Compound, Case, Theory, Remark, Result
the gas-phase dissociative ionization e⁻ + IrFCl2 → IrFCl + Cl⁺ + 2 e⁻, -, PBE0-D3(BJ)//ωB97X-D3(BJ), not checked against measurements, thermochemical threshold energy at 0 K 15.60 eV
silicon–bromine bond cleavage by HF in aqueous media on a halogen-etched silicon surface modeled as a SiH2(SiH3)–Br cluster, "3 further explicit waters, etchant at 1 mol/L, associative path", ωB97M-V/C-PCM//B3LYP-D4, "this method missed its lab check; the change with temperature is unreliable; rough, as its top isn't a saddle", "log10 of the Eyring rate per bond in s⁻¹ (80 °C, 1 mol/L of etchant) 6.6"
CH3N(CH3)CH2CH(CH2)O on Al-terminated θ-CuAl2(001), -, optB88-vdW//rev-vdW-DF2, the same calculation in rev-vdW-DF2 missed its lab check; the surface itself rearranges, "formation energy (against CH4(g), H2O(g), NH3(g) and H2(g)) 2.16 eV"
Si-doped Cu(111)/bcc Ta(110) coincidence interface, "substituting on the most compressed Cu site, one solute atom per 0.78 nm², matched at 14:10 surface cells, rotated by 10.2°, Ta strained by 3.1% and -2.7%", r2SCAN, "not checked against measurements; an idealized interface, with no sites tried inside the Ta", segregation energy from a substitutional site in bulk Cu (negative if bound) -0.02 eV
oxygen vacancy with incorporated sulfur near the interface between amorphous Al2O3 and the amorphous InGaZnO4 beneath it, 0.6 Å into the amorphous Al2O3 from interface 1, r2SCAN, one site in one model; one charge is only metastable; the passivant doesn't stay bonded at the defect; includes a wider rearrangement of the stack; the same calculation in HSE06 missed its lab check, transition level above valence band of amorphous InGaZnO4 (+3/+2) 0.20 eV
the third transition state in the aqueous cleavage of the Si-O bond of SiF2-O in the ring SiF2O(SiH2O)3 (a cluster model of SiO2) by water, "3 further explicit waters, in pure water, associative path; at this point: Si-O breaks and H transfer", B3LYP-D4/C-PCM, -, Si-O distance (bond to the leaving group) 1.939 Å; magnitude of the imaginary frequency 359 cm-1
α-cristobalite SiO2(101) with 4.9 Q³ silanols/nm², "Mo atom (in C2H5Cl3Mo; bonded to C and 3 Cl, and to O of the surface) of the adsorbed product of the step O-MoCl4* + BEt3 → O-MoEtCl3* + BEt2Cl (earlier: MoCl5 binds at O-H and loses Cl as HCl), coverage 0.61 per nm²", r²SCAN ΔSCF on r²SCAN+rVV10 geometries, not checked against measurements; the product may have lower forms; about the mean of a spin-split line; functionals disagree widely; less sure for a transition metal in a compound, core-level Mo 3d5/2 binding-energy shift (relative to Mo bonded to 6 C in gaseous hexacarbonylmolybdenum) 2.85 eV; initial-state part of the Mo 3d5/2 shift (relative to Mo bonded to 6 C in gaseous hexacarbonylmolybdenum) 3.41 eV; final-state (screening) part of the Mo 3d5/2 shift (relative to Mo bonded to 6 C in gaseous hexacarbonylmolybdenum) -0.56 eV
clean α-Al2O3(0001), "I atom (bonded to Si, and to Al of the surface) of intact adsorbed SiH2I2, coverage 0.73 per nm²", HSE06 ΔSCF on r²SCAN+rVV10 geometries, "its lab check passed, but had no case like this; at best metastable, as a reacted form is lower", "core-level I 3d5/2 binding energy (from the vacuum level of the adsorbate-free surface, calibrated to one measured line) 625.61 eV"